Crystal; Functional; Remark; Substitutional energy of Si at the W site (μ_Si and μ_W from the pure solids) [eV]
single Si dopant replacing a host atom 4.6 Å under the W(100) surface; r²SCAN+rVV10 on rescaled rev-vdW-DF2 geometries; the same calculation in rev-vdW-DF2 missed its lab check on pure metals; 0.91